Q: What does ωB97M-V//ωB97X-D3(BJ) give for the gas-phase dissociation Y(NMe2)2(OH)⁺ → Y(NMe2)(OH)⁺ + NMe2 (remark: not checked against measurements)?
A: The E_diss at 0 K is 1.90 eV.

Q: What does ωB97M-V//ωB97X-D3(BJ) give for gas-phase fragmentation of the Sc(OAc)3⁻ anion to Sc(OAc)2⁻ and neutral OAc (remark: not checked against measurements; the ion is at best metastable)?
A: The E_diss at 0 K is 5.48 eV.

Task: estimate the ωB97M-V//ωB97X-D3(BJ) result for the gas-phase dissociation SiF3(hmds)⁺ → SiF3⁺ + hmds (hmds: bis(trimethylsilyl)amido) (remark: not checked against measurements).
Answer: E_diss at 0 K 5.44 eV

Task: estimate the ωB97M-V//ωB97X-D3(BJ) result for the gas-phase dissociation Rh(iPr-amd)(C2H4)⁺ → Rh(C2H4) + iPr-amd⁺ (rearranged) (iPr-amd: N,N'-diisopropylacetamidinato) (remark: not checked against measurements).
Answer: E_diss at 0 K 2.28 eV

Q: What does ωB97M-V//ωB97X-D3(BJ) give for the gas-phase dissociation MgCpPh⁺ → MgCp + Ph⁺ (remark: not checked against measurements)?
A: The E_diss at 0 K is 3.56 eV.

Task: estimate the ωB97M-V//ωB97X-D3(BJ) result for the gas-phase dissociation ScCl2(NMe2)⁺ → ScCl(NMe2) + Cl⁺ (remark: not checked against measurements).
Answer: E_diss at 0 K 10.14 eV

Task: estimate the ωB97M-V//ωB97X-D3(BJ) result for the gas-phase dissociation ZrPh(OMe)3⁺ (rearranged) → Zr(OMe)3⁺ + Ph (remark: not checked against measurements).
Answer: E_diss at 0 K 1.77 eV

Task: estimate the ωB97M-V//ωB97X-D3(BJ) result for the gas-phase dissociation Si(GeH3)(NMe2)3⁺ → Si(NMe2)3 + GeH3⁺ (remark: not checked against measurements).
Answer: E_diss at 0 K 3.73 eV

Q: What does ωB97M-V//ωB97X-D3(BJ) give for isolated SnF4(C2H4)⁻, held together loosely, dissociating to loosely held SnF3(C2H4)⁻ and F (remark: not checked against measurements)?
A: The E_diss at 0 K is 2.76 eV.

Q: What does ωB97M-V//ωB97X-D3(BJ) give for the gas-phase dissociation MnCp(CO)2(NCMe)⁻ (in loosely held pieces) → MnCp(CO)(NCMe)⁻ (rearranged) + CO (NCMe: acetonitrile) (remark: not checked against measurements; the double hybrid and the other functionals disagree; the ion may have a lower form; a ground state's spin is unsure; spin-contaminated)?
A: The E_diss at 0 K is 1.17 eV.

Q: What does ωB97M-V//ωB97X-D3(BJ) give for the gas-phase dissociation VEt4⁺ (rearranged) → VEt3⁺ (rearranged) + C2H5 (remark: not checked against measurements)?
A: The E_diss at 0 K is 2.75 eV.

Q: What does ωB97M-V//ωB97X-D3(BJ) give for the gas-phase dissociation Co(EtCp)F⁺ → Co(EtCp) + F⁺ (remark: not checked against measurements; a ground state's spin is unsure; spin-contaminated)?
A: The E_diss at 0 K is 14.71 eV.

Task: estimate the ωB97M-V//ωB97X-D3(BJ) result for the gas-phase dissociation LaEt2(OH)⁺ (rearranged) → LaEt(OH) + C2H5⁺ (remark: not checked against measurements).
Answer: E_diss at 0 K 4.05 eV

Task: estimate the ωB97M-V//ωB97X-D3(BJ) result for the gas-phase dissociation Hf(EtCp)(NMe2)⁺ (rearranged) → Hf(EtCp) + NMe2⁺ (rearranged) (remark: not checked against measurements).
Answer: E_diss at 0 K 4.43 eV

Q: What does ωB97M-V//ωB97X-D3(BJ) give for the gas-phase dissociation V(NtBu)H3⁻ → VH3 + NtBu⁻ (remark: not checked against measurements; unsure, as CCSD(T) disagrees; the double hybrid and the other functionals disagree)?
A: The E_diss at 0 K is 5.42 eV.

Task: estimate the ωB97M-V//ωB97X-D3(BJ) result for the gas-phase dissociation Sn(OEt)4⁺ (rearranged) → Sn(OEt)3 + OEt⁺ (rearranged) (remark: not checked against measurements).
Answer: E_diss at 0 K 1.09 eV

Task: estimate the ωB97M-V//ωB97X-D3(BJ) result for the gas-phase dissociation GeH(NMe2)⁺ → GeH + NMe2⁺ (rearranged) (remark: not checked against measurements).
Answer: E_diss at 0 K 0.69 eV

Task: estimate the ωB97M-V//ωB97X-D3(BJ) result for the gas-phase dissociation LaH(OiPr)2⁺ (rearranged) → LaH(OiPr) + OiPr⁺ (rearranged) (remark: not checked against measurements).
Answer: E_diss at 0 K 3.72 eV

Q: What does ωB97M-V//ωB97X-D3(BJ) give for the gas-phase dissociation WCl5(NHtBu)⁻ → WCl4(NHtBu) + Cl⁻ (remark: not checked against measurements; far from the other functionals)?
A: The E_diss at 0 K is 2.15 eV.

Task: estimate the ωB97M-V//ωB97X-D3(BJ) result for the gas-phase dissociation BPhCl2⁻ → BPhCl⁻ + Cl (remark: not checked against measurements; a ground state's spin is unsure).
Answer: E_diss at 0 K 5.16 eV

Task: estimate the ωB97M-V//ωB97X-D3(BJ) result for the gas-phase dissociation MoO2Cl2(thf)⁻ (in loosely held pieces) → MoOCl2(thf)⁻ (as loosely held pieces) + O (thf: tetrahydrofuran) (remark: not checked against measurements).
Answer: E_diss at 0 K 6.36 eV

Task: estimate the ωB97M-V//ωB97X-D3(BJ) result for the gas-phase dissociation Co(acac)(C2H4)⁺ → Co(C2H4) + acac⁺ (rearranged) (acac: acetylacetonato) (remark: not checked against measurements; a ground state's spin is unsure; spin-contaminated).
Answer: E_diss at 0 K 6.47 eV

Task: estimate the ωB97M-V//ωB97X-D3(BJ) result for the gas-phase dissociation CoCp(CO)(NCMe)⁺ → Co(CO)(NCMe) + Cp⁺ (NCMe: acetonitrile) (remark: not checked against measurements; the double hybrid and the other functionals disagree).
Answer: E_diss at 0 K 5.52 eV